Calculated properties

compound; case; functional; remark; result
gas-phase dissociative electron attachment e⁻ + SiCpMe3 → SiCpMe2⁻ + CH3; -; ωB97M-V//ωB97X-D3(BJ); not checked against measurements; thermochemical reaction threshold ΔE(0 K) 2.69 eV
CH4 on aminated monoclinic HfO2(001) bearing 3.8 nm⁻² bridging NH2 and 3.8 nm⁻² bridging OH; associative (non-dissociative) adsorption at 0.95 nm⁻²; r2SCAN+rVV10; the surface is metastable, as it has a lower form; "distortion energy of the surface on adsorption 0.00 eV; deformation energy of the adsorbate 0.00 eV; adsorbate-surface interaction energy relative to the deformed fragments -0.23 eV; dispersion component of the adsorption energy from the nonlocal correlation functional -0.13 eV; ZPE change on adsorption 0.03 eV; largest harmonic wavenumber of the adsorbed species 3136 1/cm"
amorphous Ga-Zn oxide (Ga:Zn = 1:2); "O atom (neighbours Ga at 1.87 Å (which has 4 O), Zn at 1.91 Å (3 O), Zn at 1.96 Å (4 O); 2.8 Å from the defect) at an O vacancy (charge +1; the missing O was bonded to 4 Zn; nearest metals Zn at 1.8 Å, Zn at 2.0 Å, Zn at 2.1 Å, Ga at 2.9 Å and Zn at 3.0 Å)"; LAK on r2SCAN geometries; "a learned potential made the glass; this form is never the stable one in HSE06"; "l = 0 component of the spin population in the atom's PAW augmentation sphere 0.004 electrons; spin-up minus spin-down p occupancy of the atom's PAW sphere 0.044 electrons"
α-cristobalite SiO2(101) slab bearing 4.9 single silanols (≡Si-OH) per square nanometer of surface; band of the O-H stretch of OH bonded to Hf (one mode per cell) at the reacting site after the step O-HfCl3* + H2O → O-HfCl2(OH)* + HCl (earlier: HfCl4 binds at O-H and loses Cl as HCl), 1.6 nm² surface cell; r2SCAN+rVV10; "not checked against measurements; the product may have lower forms"; infrared intensity I⊥ (per cell, field perpendicular to the surface plane) 24 km/mol